Calculated properties

cleavage of the Si-H bond of Si(GeH3)3-H (a cluster model of SiGe) by HF2⁻ with NH4⁺ in aqueous solution, 3 further explicit waters, etchant at 1 mol/L, its parts already together, associative path
functional: LC-ωPBE-D3(BJ)/SMD//B3LYP-D4
remark: this method missed its lab check; the change with temperature is unreliable
log10(k_Eyring/s⁻¹) per bond at 80 °C with 1 mol/L pre-associated etchant: -2.1

amorphous In-Ga-Zn oxide (In:Ga:Zn = 4:1:1), O atom (neighbours Ga at 1.90 Å (which has 3 O), In at 2.12 Å (5 O), In at 2.47 Å (6 O); 3.36 Å from the defect) at an O vacancy holding one H (charge 0; as H on metal; the missing O was bonded to 3 In; nearest metals In at 1.9 Å, In at 2.3 Å, In at 2.8 Å, In at 3.1 Å and Ga at 3.1 Å)
functional: LAK on r²SCAN geometries
remark: a learned potential made the glass; the structure isn't a minimum in HSE06; this form is never the stable one in HSE06
l = 0 component of the spin population in the atom's PAW augmentation sphere: 0.008 electrons
spin-up minus spin-down p occupancy of the atom's PAW sphere: 0.091 electrons

zinc-blende GaAs (F-43m), Sb on Ga's site, in its lowest form at each charge
functional: DD-r²SCAN
principal value of the isotropic elastic dipole tensor, P, for q = +1 and EF = E_VBM (positive = expansive): 8.6 eV

amorphous In-Ga-Zn oxide (In:Ga:Zn = 3:1:1), O atom (bonded to 3 In; 3.78 Å from the defect) at an O vacancy (charge 0; the missing O was bonded to 2 In and 2 Zn; nearest metals Zn at 1.4 Å, Zn at 1.5 Å, In at 2.4 Å, In at 2.6 Å and Zn at 3.6 Å)
functional: r2SCAN meta-GGA
remark: not checked against measurements; a learned potential made the glass; with the core hole its sign may differ
initial-state contribution to the O 1s binding energy shift from the average over O atoms in the defect-free film: -0.02 eV
initial-state oxygen 1s core-electron binding energy minus that of the same atom without the defect: -0.07 eV

H3O⁺-promoted hydrolysis of the Ge–O bond of the SiGe oxide model cluster GeF3-OSiH3 in water, 3 further explicit waters, etchant at 1 mol/L, an alternative to the lowest path found, associative path
functional: LC-ωPBE-D3(BJ)/SMD//B3LYP-D4
remark: this method missed its lab check; rough, as a constrained structure stands in for a saddle; the vibrations don't confirm a saddle
Gibbs free energy barrier at 25 °C (largest rise from the reactants or any preceding minimum): 52.9 kJ mol⁻¹

thermal ALD of molybdenum films on Mo(111) from MoO2Br2, with H2 as the second reactant, doses: 10 Pa for 2 s then 100 Pa for 10 s, with 5 s purges
functional: a mean-field microkinetic model on optB88-vdW//rev-vdW-DF2 (worse than guessing on published processes)
remark: this model missed its lab check; a real surface may go on oxidising; no growth of Mo, with solid MoO2 favoured; that may be false, as this functional puts deposition too far uphill
net areal density of Mo atoms added per cycle at 100 °C: 0.00 atoms/nm²
net areal density of Mo atoms added per cycle at 200 °C: 0.00 atoms/nm²

a-Ga-Zn-O (cation ratio Ga:Zn = 1:2), O atom (neighbours Zn at 1.93 Å (which has 4 O), Zn at 1.98 Å (4 O), Zn at 2.05 Å (5 O), Zn at 2.15 Å (4 O); 2.5 Å from the defect) at interstitial H (charge -1; as H on metal; nearest metals Zn at 1.6 Å, Zn at 1.7 Å, Zn at 2.0 Å, Zn at 2.7 Å and Zn at 3.4 Å)
functional: HSE06 on r²SCAN geometries
remark: such values missed their lab check; a learned potential made the glass; usually not the lowest form at this charge
C_Q (e²qQ/h) of ¹⁷O: -3.16 MHz
quadrupole asymmetry parameter η: 0.83

amorphous Ga-Zn oxide (Ga:Zn = 1:1), O atom (neighbours Ga at 1.85 Å (which has 4 O), Ga at 1.88 Å (5 O), Zn at 1.95 Å (4 O)), defect-free, quenched sample 1, 1 eV broadening, energy scale calibrated to ZnO's measured peak
functional: r²SCAN with half a core hole
remark: such values missed their lab check; a learned potential made the glass
X-ray absorption onset E_onset at the O K edge (0.25 Mb criterion): 532.84 eV
absorption-weighted mean photon energy ⟨E⟩ at the O K edge from 528 to 548 eV: 539.44 eV
1st peak energy in O K-XANES (of 3 peaks): 534.6 eV
O K-edge absorption peak energy (2nd of 3 peaks): 537.8 eV
energy of the 3rd of 3 peaks in the O K-edge XAS spectrum: 539.9 eV

Si(100)-(2×1):H with one H on each dimer atom, etch step (*Ge)(*Si)(*SiH)SiF + HF(g) + H2O(g) → (*Ge)(*Si)SiF2 + *SiH2 + H2O(g) (HF breaking the Si-Si dimer bond, with H2O as the proton's relay; Ge in place of one of the site's Si neighbours), 1.18 nm² cell
functional: ωB97M-V//r²SCAN+rVV10
remark: not checked against measurements
combined adsorption energy of the two reactant molecules before reaction (negative = exothermic): -0.86 eV

zinc-blende silicon carbide, point defect Co_Si, 3C polytype, charge -2, spin 3/2, about Td symmetry, nucleus: C with 4 Si at 1.88 to 1.89 Å, 5.66 Å from the atom with the most spin, mean of 4 alike
functional: DD-PBE0 on HSE06 geometries
isotropic ¹³C hyperfine coupling constant: 0.62 MHz
dipolar part of the ¹³C hyperfine interaction, (A∥ − A_iso)/2: 0.08 MHz
∫(ρ↑ − ρ↓) dV over the atom's Voronoi cell: 0.001 electrons

the gas-phase protolysis MoCl4F + HF → MoCl3F2 + HCl
functional: ωB97X-D3(BJ)
Mo–Cl bond distance (reacting bond, first reactant): 2.28 Å
Mo-Cl Mayer BO (reacting bond, reactant 1): 1.11
first reactant's Hirshfeld charge on molybdenum: 0.75 e
separation between the H and F atoms of the second reactant's reacting bond: 0.93 Å
H-F Mayer BO (reacting bond, reactant 2): 0.97

a-Ga-Zn-O (cation ratio Ga:Zn = 2:1), O atom (bonded to 3 Ga; 3.03 Å from the defect) at interstitial H (charge -1; as a hydroxyl; nearest metals Ga at 2.4 Å, Ga at 2.5 Å, Ga at 2.6 Å, Ga at 2.8 Å and Zn at 3.0 Å)
functional: r2SCAN meta-GGA
remark: such values missed their lab check; a learned potential made the glass; metals trap two of the electrons; includes a lasting rearrangement of the glass
C_Q (e²qQ/h) of ¹⁷O: 5.85 MHz
quadrupole asymmetry parameter η: 0.18